First-principles data

near-interface Si dangling-bond defect backed by one Si and two O in SiO2 on Si(110), 1.4 Å into the amorphous SiO2 from interface 1, total charge 0, reaction: Si-H + NH3 → Si-NH2 + H2 / RPBE (remark: one path at one site in one model; an end point may not be fully relaxed; not checked against measurements) / energy of the reaction end point, taking the isolated charge-neutral passivated site plus NH3(g) as zero: 0.43 eV
a Si dangling bond (backed by three Si) near the interface of Al2O3 on Si(001), 0.9 Å into the Si from interface 1, the upper (001) face of Si against Al2O3, total charge 0, reaction: Si-H + NH3 → Si-NH2 + H2 / r²SCAN (remark: one path at one site in one model; an end point may not be fully relaxed; not checked against measurements) / energy of the reaction end point, taking the isolated charge-neutral passivated site plus NH3(g) as zero: 0.13 eV